DFT results

SnLa3 (#139) by DFT-r2SCAN => free-carrier plasma energy without interband screening 3.77 eV, smallest principal Drude plasma energy ħω_p 3.37 eV, lowest plasmon excitation energy 9.97 eV, negative of the ratio of the real to the imaginary part of the permittivity at 633 nm 0.34, solar absorptance of an opaque sample 36 %, luminous transmittance of a 10 nm thick film 24 %
RuNi2Ti3 (#123) by DFT-r2SCAN => free-carrier plasma energy without interband screening 3.73 eV, smallest principal Drude plasma energy ħω_p 2.48 eV, lowest plasmon excitation energy 14.43 eV, solar absorptance of an opaque sample 45 %, luminous transmittance of a 10 nm thick film 27 %, spectral width of the indefinite-permittivity range 0.00 eV
Pd4La2SrGe4 (#71) by DFT-r2SCAN => free-carrier plasma energy without interband screening 3.54 eV, smallest principal Drude plasma energy ħω_p 2.79 eV, lowest plasmon excitation energy 12.67 eV, negative of the ratio of the real to the imaginary part of the permittivity at 633 nm 0.06, solar absorptance of an opaque sample 46 %, luminous transmittance of a 10 nm thick film 43 %
Al5Y4La (#123) by DFT-r2SCAN => free-carrier plasma energy without interband screening 3.21 eV, smallest principal Drude plasma energy ħω_p 2.49 eV, lowest plasmon excitation energy 13.19 eV, negative of the ratio of the real to the imaginary part of the permittivity at 633 nm 0.11, solar absorptance of an opaque sample 41 %, luminous transmittance of a 10 nm thick film 17 %
Ga3Ni2La (#63) by DFT-r2SCAN => free-carrier plasma energy without interband screening 3.24 eV, smallest principal Drude plasma energy ħω_p 2.94 eV, lowest plasmon excitation energy 14.13 eV, solar absorptance of an opaque sample 44 %, luminous transmittance of a 10 nm thick film 23 %, spectral width of the indefinite-permittivity range 0.00 eV
Zr5GeBi2 (Pbam) by DFT-r2SCAN => free-carrier plasma energy without interband screening 1.94 eV, smallest principal Drude plasma energy ħω_p 1.80 eV, lowest plasmon excitation energy 16.75 eV, solar absorptance of an opaque sample 47 %, luminous transmittance of a 10 nm thick film 26 %, spectral width of the indefinite-permittivity range 0.00 eV
Sr2IrPt3Ga4 (P-4m2) by DFT-r2SCAN => free-carrier plasma energy without interband screening 4.03 eV, smallest principal Drude plasma energy ħω_p 3.22 eV, lowest plasmon excitation energy 13.13 eV, negative of the ratio of the real to the imaginary part of the permittivity at 633 nm 0.33, solar absorptance of an opaque sample 37 %, luminous transmittance of a 10 nm thick film 26 %
Ir2CoGe4 (#12) by DFT-r2SCAN => free-carrier plasma energy without interband screening 4.16 eV, smallest principal Drude plasma energy ħω_p 2.74 eV, lowest plasmon excitation energy 20.06 eV, solar absorptance of an opaque sample 51 %, luminous transmittance of a 10 nm thick film 26 %, spectral width of the indefinite-permittivity range 0.00 eV
PdIr3La2Ge4 (#115) by DFT-r2SCAN => free-carrier plasma energy without interband screening 3.84 eV, smallest principal Drude plasma energy ħω_p 1.81 eV, lowest plasmon excitation energy 15.58 eV, negative of the ratio of the real to the imaginary part of the permittivity at 633 nm 0.24, solar absorptance of an opaque sample 42 %, luminous transmittance of a 10 nm thick film 38 %
Mg5AgGa4 (P4/mmm) by DFT-r2SCAN => free-carrier plasma energy without interband screening 8.73 eV, smallest principal Drude plasma energy ħω_p 7.84 eV, lowest plasmon excitation energy 12.96 eV, negative of the ratio of the real to the imaginary part of the permittivity at 633 nm 2.7, solar absorptance of an opaque sample 13 %, luminous transmittance of a 10 nm thick film 29 %
MgIn11 (P4/mmm) by DFT-r2SCAN => free-carrier plasma energy without interband screening 8.43 eV, smallest principal Drude plasma energy ħω_p 7.64 eV, lowest plasmon excitation energy 11.14 eV, negative of the ratio of the real to the imaginary part of the permittivity at 633 nm 2.7, solar absorptance of an opaque sample 10 %, luminous transmittance of a 10 nm thick film 14 %
Ga3Zn4AgY2 (#115) by DFT-r2SCAN => free-carrier plasma energy without interband screening 5.13 eV, smallest principal Drude plasma energy ħω_p 4.93 eV, lowest plasmon excitation energy 13.36 eV, negative of the ratio of the real to the imaginary part of the permittivity at 633 nm 0.06, solar absorptance of an opaque sample 39 %, luminous transmittance of a 10 nm thick film 26 %
Ga4Cu3PtSr2 (#115) by DFT-r2SCAN => free-carrier plasma energy without interband screening 5.32 eV, smallest principal Drude plasma energy ħω_p 3.68 eV, lowest plasmon excitation energy 12.80 eV, negative of the ratio of the real to the imaginary part of the permittivity at 633 nm 1.2, solar absorptance of an opaque sample 28 %, luminous transmittance of a 10 nm thick film 35 %
Ti5Hf5Si6 (#38) by DFT-r2SCAN => free-carrier plasma energy without interband screening 2.63 eV, smallest principal Drude plasma energy ħω_p 2.35 eV, lowest plasmon excitation energy 18.22 eV, solar absorptance of an opaque sample 47 %, luminous transmittance of a 10 nm thick film 19 %, spectral width of the indefinite-permittivity range 0.00 eV
Ga4ScY (#216) by DFT-r2SCAN => free-carrier plasma energy without interband screening 4.17 eV, lowest plasmon excitation energy 14.48 eV, solar absorptance of an opaque sample 41 %, luminous transmittance of a 10 nm thick film 13 %, average interband contribution to Im(ε) in the 800–2500 nm range 27
InAuAg6 (#123) by DFT-r2SCAN => free-carrier plasma energy without interband screening 7.72 eV, smallest principal Drude plasma energy ħω_p 7.56 eV, negative of the ratio of the real to the imaginary part of the permittivity at 633 nm 3.2, solar absorptance of an opaque sample 13 %, luminous transmittance of a 10 nm thick film 42 %, spectral width of the indefinite-permittivity range 0.00 eV
IrGaB (Cmcm) by DFT-r2SCAN => free-carrier plasma energy without interband screening 4.20 eV, smallest principal Drude plasma energy ħω_p 3.05 eV, lowest plasmon excitation energy 22.20 eV, solar absorptance of an opaque sample 50 %, luminous transmittance of a 10 nm thick film 26 %, spectral width of the indefinite-permittivity range 0.04 eV
GaPd6Sr2Si (#12) by DFT-r2SCAN => free-carrier plasma energy without interband screening 3.44 eV, smallest principal Drude plasma energy ħω_p 3.19 eV, lowest plasmon excitation energy 9.77 eV, solar absorptance of an opaque sample 45 %, luminous transmittance of a 10 nm thick film 27 %, spectral width of the indefinite-permittivity range 0.00 eV
Sn4Ni2La3 (#12) by DFT-r2SCAN => free-carrier plasma energy without interband screening 2.69 eV, smallest principal Drude plasma energy ħω_p 1.76 eV, lowest plasmon excitation energy 13.06 eV, solar absorptance of an opaque sample 50 %, luminous transmittance of a 10 nm thick film 27 %, spectral width of the indefinite-permittivity range 0.00 eV
CuUAsN (#129) by DFT-r2SCAN => free-carrier plasma energy without interband screening 1.59 eV, smallest principal Drude plasma energy ħω_p 1.53 eV, lowest plasmon excitation energy 16.81 eV, solar absorptance of an opaque sample 51 %, luminous transmittance of a 10 nm thick film 27 %, spectral width of the indefinite-permittivity range 0.00 eV
AlCuSr2 (#160) by r2SCAN+rVV10 => free-carrier plasma energy without interband screening 3.42 eV, smallest principal Drude plasma energy ħω_p 3.03 eV, lowest plasmon excitation energy 9.69 eV, negative of the ratio of the real to the imaginary part of the permittivity at 633 nm 1.7, solar absorptance of an opaque sample 32 %, luminous transmittance of a 10 nm thick film 58 %
LaScZn4 (P6/mmm) by DFT-r2SCAN => free-carrier plasma energy without interband screening 3.64 eV, smallest principal Drude plasma energy ħω_p 3.14 eV, lowest plasmon excitation energy 12.95 eV, negative of the ratio of the real to the imaginary part of the permittivity at 633 nm 0.30, solar absorptance of an opaque sample 43 %, luminous transmittance of a 10 nm thick film 31 %
Nb7P4 (#12) by DFT-r2SCAN => free-carrier plasma energy without interband screening 2.69 eV, smallest principal Drude plasma energy ħω_p 2.49 eV, lowest plasmon excitation energy 21.71 eV, solar absorptance of an opaque sample 39 %, luminous transmittance of a 10 nm thick film 20 %, spectral width of the indefinite-permittivity range 0.00 eV
Ga3ZnSc2 (#156) by DFT-r2SCAN => free-carrier plasma energy without interband screening 3.28 eV, smallest principal Drude plasma energy ħω_p 1.85 eV, lowest plasmon excitation energy 14.44 eV, solar absorptance of an opaque sample 45 %, luminous transmittance of a 10 nm thick film 22 %, spectral width of the indefinite-permittivity range 0.00 eV